DFT results

MgPt5P (P4/mmm) | DFT-r2SCAN | ρλ along the worst axis 15.6 ×10⁻¹⁶ Ω m²
tetragonal BiSc₃ (I4/mmm, no. 139) | DFT-r2SCAN | elastic tensor component C11 101 GPa | elastic tensor component C12 71.4 GPa | elastic tensor component C13 28.0 GPa | elastic tensor component C33 123 GPa | elastic tensor component C44 42.7 GPa | elastic tensor component C66 70.7 GPa
Ta4NiP (I422) | DFT-r2SCAN | Ni NQCC (absolute value) 20.1 MHz | highest ν_NQR(Ni) 10.1 MHz | principal component of the electric field gradient at the phosphorus site 2.86 ×10²¹ V/m² | η_Q(P) 0.00
orthorhombic InAuMg₄ (Pmmm, no. 47) | DFT-r2SCAN | DOS at the Fermi level 0.35 per eV per atom
orthorhombic CsCl₃ (Pnma, no. 62) | r²SCAN+rVV10 shifted to the HSE06 gap | n_∞ 1.89 | high-frequency dielectric constant 3.57 | refractive index n (λ = 589 nm) 1.97 | long-wavelength Δn 0.456 | 589 nm birefringence 0.555 | Abbe value 14
K3BiZn2O6 (C2/m) | DFT-r2SCAN | VB1–VB2 splitting 0.03 eV
tetragonal AgY₂La₂ (I4/mmm, no. 139) | DFT-r2SCAN | ρλ along the worst axis 33.6 ×10⁻¹⁶ Ω m² | current spin polarisation P -10 %
B8 beryllium telluride | DFT-HSE06 | computed band gap in the presence of spin-orbit coupling 0.00 eV [experiment: BeTe (zinc blende, F-43m): band gap 2.8 eV (300 K, indirect, optical reflection)]